Calculated properties

HSE06 run on theta-Al2O3, nitrogen-nitrogen pair (N_O–N_O) finished: Eb (N_O^+ + N_O^2+ → (N_O-N_O)^3+, energy released on pairing) = 2.95 eV, Eb (N_O^+ + N_O^+ → (N_O-N_O)^2+, energy released on pairing) = 2.51 eV, Eb (N_O^0 + N_O^0 → (N_O-N_O)^0, energy released on pairing) = 2.02 eV, Eb (N_O^- + N_O^- → (N_O-N_O)^2-, energy released on pairing) = -0.59 eV
HSE06 run on In3AlAs4 in P-43m, (100) surface, ending in half a plane of In over 2 As, from the bulk band edges finished: CBM depth below vacuum = 3.96 eV
r²SCAN run on epsilon-FeSi in P213, dilute Co solute (remark: it replaces Fe) finished: enthalpy of solution at saturation = 0.09 eV, solute misfit volume = -0.7 Å³ per solute atom, solute magnetic moment = 0.4 μ_B
r²SCAN run on Sr2Ir2GaGe in P4mm finished: shortest Ir–Ge bond length = 2.49 Å, shortest Ir–Ga bond length = 2.53 Å, shortest Sr–Ir bond length = 3.18 Å, shortest Sr–Ga bond length = 3.22 Å
r²SCAN run on (110)-oriented Tm2Cu2In surface in P4/mbm, terminated by half a layer of Tm, with 2 In beneath and, on the other side, terminated by half a layer of Tm, with Cu beneath finished: averaged surface energy E_surf = 1.45 J/m^2, isotropic part of the mean tensile surface stress = 0.9 N/m
r²SCAN with HSE06 band edges run on beta-platinum(IV) oxide in Pnnm, samarium on the platinum site finished: number of unpaired spins in the 0 charge state (4f electrons not counted) = 1, number of unpaired spins in the -1 charge state (4f electrons not counted) = 0.00
r²SCAN+rVV10 with HSE06 band edges run on GeSb2Te4 in R3m, Sb vacancy, site 3a at 0 0 0.57, in the growth that favours it most (remark: Its formation energy is below zero at every Fermi level, so either the crystal takes up this defect in bulk, or a competing phase that would limit it isn't listed) finished: ΔHf (EF = E_VBM + Eg/2) = -0.94 eV
r²SCAN with HSE06 band edges run on In2Ti2O7 in C2/m, interstitial oxygen (O_i) (remark: further charges may be stable) finished: FWHM at 300 K of the luminescence from hole capture by a centre of charge -2 = 0.67 eV